Computed values

cubic MgNbRuAl [No. 216] by PBEsol -> volume 15.3 Å³ per atom
rhombohedral Cd<sub>3</sub>HgZnS<sub>5</sub> [No. 160] by r2SCAN+D3(BJ)-ATM -> electron effective mass 0.13 electron masses